{"compound": "rhombohedral Bi2Te3", "space_group": "R-3m", "system": "W on Bi's site", "method": "r2SCAN+rVV10", "remark": "the spin is unsure", "number of unpaired electrons in the +3 charge state": 0.0, "number of unpaired electrons in the +2 charge state": 1, "number of unpaired electrons in the +1 charge state": 2, "number of unpaired electrons in the 0 charge state": 3, "local magnetic moment on the W atom in charge state +2, within its PAW sphere [μ_B]": 1.25, "local magnetic moment on the W atom in charge state +1, within its PAW sphere [μ_B]": 1.88}
{"compound": "cristobalite-like GeSe2", "space_group": "#122", "system": "Ru_Ge center", "method": "r2SCAN+rVV10", "remark": "the spin is unsure; a lower state may be missing", "number of unpaired electrons in the -1 charge state": 1, "local magnetic moment on the Ru atom in charge state -1, within its PAW sphere [μ_B]": 0.59}
{"compound": "hexagonal BN", "system": "P_i center", "method": "r2SCAN+rVV10", "remark": "the spin is unsure; a lower state may be missing", "number of unpaired electrons in the -3 charge state": 0.0}
{"compound": "Al3InP4", "space_group": "#215", "system": "Li_Al center, an ordered alloy", "method": "DFT (r2SCAN)", "remark": "the spin is unsure", "number of unpaired electrons in the +4 charge state": 0.0, "number of unpaired electrons in the 0 charge state": 2, "number of unpaired electrons in the -1 charge state": 1, "number of unpaired electrons in the -2 charge state": 0.0, "local magnetic moment on the Li atom in charge state 0, within its PAW sphere [μ_B]": 0.03}
{"compound": "2H-MoSe2", "space_group": "P63/mmc", "system": "Sr on Mo's site", "method": "r2SCAN+rVV10", "remark": "the spin is unsure", "number of unpaired electrons in the 0 charge state": 0.0, "number of unpaired electrons in the -2 charge state": 2, "local magnetic moment on the Sr atom in charge state -2, within its PAW sphere [μ_B]": 0.06}
{"compound": "zinc-blende CdS", "space_group": "#216", "system": "substitutional vanadium on the Cd site", "method": "DFT (r2SCAN)", "number of unpaired electrons in the +2 charge state": 1, "number of unpaired electrons in the +1 charge state": 2, "number of unpaired electrons in the 0 charge state": 3, "local magnetic moment on the V atom in charge state +2, within its PAW sphere [μ_B]": 1.10, "local magnetic moment on the V atom in charge state +1, within its PAW sphere [μ_B]": 1.85, "local magnetic moment on the V atom in charge state 0, within its PAW sphere [μ_B]": 2.46}
{"compound": "Dy2O3", "space_group": "#206", "system": "C_O center", "method": "DFT (r2SCAN)", "remark": "the spin is unsure; 4f moments left out", "number of unpaired electrons in the -2 charge state": 0.0}
{"compound": "ZrHfO4", "space_group": "#65", "system": "Pt_Hf center", "method": "DFT (r2SCAN)", "remark": "the spin is unsure", "number of unpaired electrons in the +2 charge state": 2, "number of unpaired electrons in the +1 charge state": 1, "number of unpaired electrons in the 0 charge state": 0.0, "number of unpaired electrons in the -1 charge state": 1, "number of unpaired electrons in the -2 charge state": 0.0, "number of unpaired electrons in the -4 charge state": 0.0}
{"compound": "rhombohedral Bi2Se3", "space_group": "R-3m", "system": "Cu on Bi's site", "method": "r2SCAN+rVV10", "remark": "the spin is unsure", "number of unpaired electrons in the -1 charge state": 1, "number of unpaired electrons in the -2 charge state": 0.0}
{"compound": "AlGa3P4", "space_group": "#215", "system": "Mn_Ga center, an ordered alloy", "method": "DFT (r2SCAN)", "number of unpaired electrons in the +1 charge state": 3, "number of unpaired electrons in the 0 charge state": 4, "number of unpaired electrons in the -1 charge state": 5, "local magnetic moment on the Mn atom in charge state +1, within its PAW sphere [μ_B]": 3.39, "local magnetic moment on the Mn atom in charge state 0, within its PAW sphere [μ_B]": 3.78, "local magnetic moment on the Mn atom in charge state -1, within its PAW sphere [μ_B]": 4.16}
{"compound": "rhombohedral AlF3", "system": "C_F center", "method": "DFT (r2SCAN)", "remark": "the spin is unsure", "number of unpaired electrons in the +5 charge state": 0.0}
{"compound": "tetragonal TiBaO3", "system": "Ce_Ba center", "method": "DFT (r2SCAN)", "remark": "the perfect host is probably unstable at 0 K; the spin is unsure", "number of unpaired electrons in the +2 charge state": 0.0, "number of unpaired electrons in the +1 charge state": 1, "local magnetic moment on the Ce atom in charge state +1, within its PAW sphere [μ_B]": 0.94}
{"compound": "MgZn7Se8", "space_group": "F-43m", "system": "Cr on Zn's site, an ordered alloy, on the 4b site with 4 Se neighbours at a mean 2.47 Å", "method": "DFT (r2SCAN)", "number of unpaired electrons in the +2 charge state": 2, "number of unpaired electrons in the +1 charge state": 3, "number of unpaired electrons in the 0 charge state": 4, "number of unpaired electrons in the -1 charge state": 5, "local magnetic moment on the Cr atom in charge state +2, within its PAW sphere [μ_B]": 2.52, "local magnetic moment on the Cr atom in charge state +1, within its PAW sphere [μ_B]": 2.95}
{"compound": "Al7BN8", "space_group": "Cm", "system": "Bi on B's site, an ordered alloy", "method": "DFT (r2SCAN)", "number of unpaired electrons in the +2 charge state": 0.0, "number of unpaired electrons in the +1 charge state": 1, "number of unpaired electrons in the 0 charge state": 0.0, "number of unpaired electrons in the -2 charge state": 0.0, "local magnetic moment on the Bi atom in charge state +1, within its PAW sphere [μ_B]": 0.06}
{"compound": "ferroelectric TaLiO3", "space_group": "#161", "system": "Ag_Ta center", "method": "DFT (r2SCAN)", "remark": "the spin is unsure", "number of unpaired electrons in the +4 charge state": 2, "number of unpaired electrons in the 0 charge state": 0.0, "number of unpaired electrons in the -1 charge state": 1, "number of unpaired electrons in the -2 charge state": 2, "number of unpaired electrons in the -3 charge state": 1, "number of unpaired electrons in the -4 charge state": 0.0}